alpha-Al2O3, tellurium atom occupying an oxygen lattice site, μ_tot(q = 0) = 0 μB, μ_tot(q = -1) = 1 μB; r2SCAN meta-GGA (remark: one charge is never the lowest (negative U); one charge would lose its carrier to a band; such energies were too low in their lab check); vertical electron photoionization energy of the defect in charge state -1: 2.63 eV; Eem for hole capture at q = -1 (vertical, if radiative): 4.52 eV
freestanding (100)-oriented ZrO2 thin film 6 cation layers thick, cut from the ferroelectric orthorhombic Pca2_1 phase, polarization along c, 1×2 supercell, unpassivated, 1 Ce on Zr sites per 51 Å², in the central layers; r²SCAN+rVV10 (remark: not checked against measurements; the doped film is only metastable); ECN_av(Ce): 6.7; mean cerium bond length ⟨d⟩: 2.265 Å; avg. Ce partial charge (Bader): 2.40 e; change in bond vectors far from the dopant atoms (mean): 0.02 Å
a single Mg adatom at a B step (with a triangular microfacet) of Pt(111); transition-state theory on RPBE with PBEsol's prefactor (remark: the same calculation in r2SCAN+rVV10 missed its lab check on barriers); terrace diffusion hop rate per path at 25 °C: 2.5e+10 s⁻¹; terrace diffusion hop rate per path at 100 °C: 6.6e+10 s⁻¹
uncovered (111) face of rhodium, C atom (bonded to H and 2 C, and to Rh of the surface; one of 6 alike) of intact adsorbed CoCp2, adsorbed at a surface density of 1.01 × 10¹⁴ per cm²; r²SCAN ΔSCF on r²SCAN+rVV10 geometries (remark: its lab check passed, but had no case like this; partly dissociated, with a bond stretched by over 18%; includes a rearrangement of the slab); binding energy of the C 1s photoemission line (zero at the Fermi level, calibrated using one measured line): 284.22 eV
interstitially incorporated Sn in amorphous Ti35Al15N50, largest-void insertion with ionic relaxation, mean of the per-site values; RPBE on r²SCAN geometries (remark: the same calculation in r2SCAN missed its lab check; a learned potential made the glass; other atoms move most in some hops; single hops understate the barrier to diffusion); min Em (single hop): 1.83 eV; solution energy at the saddle point of the lowest-barrier hop, relative to bulk Sn: 3.71 eV
diamond cubic Si [Fd-3m], vacancy of Si next to interstitial Li, charge +1, spin 1, about C3v symmetry, nucleus: Si with 4 Si at 2.35 to 2.36 Å, 3.69 Å from the atom with the most spin, mean of 6 alike; r²SCAN on HSE06 geometries (remark: the isotropic part lacks core polarization); isotropic part of the ²⁹Si hyperfine tensor: -9.30 MHz; ²⁹Si dipolar hyperfine coupling T (A∥ = a_iso + 2T): -2.28 MHz
amorphous In-Ga oxide (In:Ga = 1:2), O atom (of those within 4 Å) whose 1s level changes most at an O vacancy holding two H (charge 0); r2SCAN meta-GGA (remark: such values missed their lab check; a learned potential made the glass; some sites include a lasting rearrangement of the glass); mean absolute ¹⁷O NQCC (C_Q) of 8 oxygen sites: 4.27 MHz; smallest absolute ¹⁷O NQCC (C_Q) of 8 oxygen sites: 2.37 MHz; largest absolute ¹⁷O quadrupole coupling constant C_Q among 8 sites: 5.91 MHz; 1σ variation over 8 sites in the unsigned ¹⁷O NMR quadrupolar coupling C_Q: 1.25 MHz
InAlP2 (P-4m2) with 3.12% of the P sites occupied by Se (6.8×10²⁰ cm⁻³), ordered alloy phase, periodic dopants in the neutral charge state, undoped r2SCAN lattice vectors, spin-orbit effects omitted; LAK on r²SCAN geometries (remark: not checked against measurements; the sampled k-points may miss some valleys); EF − E_CBM of the pure host at equal electron concentration with a homogeneous compensating background charge: 0.247 eV
S at the Mo(110)/TaN(0001) coincidence interface with Ta-terminated WC-type TaN, substituting at the Mo site of greatest compression, areal density one solute per 1.05 nm², 15:14 cell matching, rotation angle 0.4°, TaN in-plane strains of 1.4% and -0.7%; r2SCAN meta-GGA (remark: not checked against measurements; an idealized interface, with no sites tried inside the TaN); segregation energy from substitutional solution in bulk molybdenum (negative when the solute is bound): -0.08 eV
uncovered (110) face of tantalum, F atom (bonded to 3 Ta of the surface; one of 2 alike) of reacted NF3 (split into N (on Ta) and 3 × F (on Ta)), adsorbed at a surface density of 0.81 × 10¹⁴ per cm²; RPBE ΔSCF on r²SCAN+rVV10 geometries (remark: its lab check passed, but had no case like this; other products may be lower); binding energy of the F 1s photoemission line (zero at the Fermi level, calibrated using one measured line): 685.63 eV
Co [P63/mmc], interstitial helium diffusion, FM; PBEsol on rescaled RPBE geometries (remark: not checked against measurements); migration energy for three-dimensional diffusion excluding zero-point energy: 0.18 eV; ZPE-corrected 3D migration barrier (ZPE from RPBE): 0.16 eV
zircon-type HfSiO4, aluminum atom occupying a silicon lattice site neighboring a silicon antisite on the hafnium site, charge 0, spin 1/2, about C1 symmetry, nucleus: Si with 4 O at 1.57 to 1.64 Å, 2.77 Å from the atom with the most spin; HSE06 hybrid DFT (remark: a lower, rearranged state exists; the isotropic part lacks core polarization); ²⁹Si HFC Axx (principal value of smallest magnitude): 15.3 MHz; middle principal silicon-29 HFC value by magnitude: 16.3 MHz; largest-magnitude principal component of A(²⁹Si): 17.6 MHz
WSi2 [I4/mmm], free-standing (110) slab, 4.09 nm thick,, 18-monolayer film, J ∥ [1-1-1], 300 K; PBEsol + non-self-consistent spin-orbit coupling on rescaled r²SCAN geometries (remark: not checked against measurements); ballistic conductance per unit width at E − EF = -0.2 eV: 12.4 G₀/nm; ballistic conductance per unit width at E − EF = -0.1 eV: 11.3 G₀/nm; ballistic conductance per unit width at E − EF = +0.1 eV: 11.7 G₀/nm; ballistic conductance per unit width at E − EF = +0.2 eV: 11.8 G₀/nm
Ru(10-10) with a terrace Cl density of 1.1 per nm², etch step *RuO3 + *Cl → RuO3Cl(g) (the Ru is an adatom, and takes Cl from the terrace), lateral cell area of 0.92 nm²; r²SCAN+rVV10 (remark: r2SCAN+rVV10's magnetism here may be an artefact; the saddle may be that of another motion); Bader atomic charge of the reacting chlorine atom in the transition-state structure: -0.48 e
amorphous In-Ga-Zn oxide (In:Ga:Zn = 3:2:1), In atom (neighbours O at 2.08, 2.14, 2.22 and 2.33 Å; H at 1.76 Å; nearest metal Ga at 2.88 Å; 1.76 Å from the defect) at interstitial H (charge -1; as H on metal; nearest metals In at 1.8 Å, In at 2.2 Å, Ga at 3.0 Å, Zn at 3.6 Å and In at 3.7 Å); HSE06 on r²SCAN geometries (remark: such values missed their lab check, which had only other elements; a learned potential made the glass; usually not the lowest form at this charge; includes a lasting rearrangement of the glass); ¹¹⁵In quadrupolar coupling constant C_Q: -237 MHz; EFG tensor asymmetry: 0.89
fluorinated monoclinic HfO2(-111) surface (18.3 F/nm²), surface O atom (bonded to 3 Hf; 3.1 Å below the adsorbate-free surface's top heavy atom) beside intact adsorbed Si(OEt)4, adsorbed at a surface density of 0.76 × 10¹⁴ per cm²; HSE06 ΔSCF on r²SCAN+rVV10 geometries (remark: its lab check passed, but had no case like this; the surface is metastable, as it has a lower form; a bond of the surface opens); O 1s binding energy (referenced to the vacuum level of the adsorbate-free surface, calibrated to one measured line): 537.91 eV; O 1s core-level shift with respect to the substrate line: -0.04 eV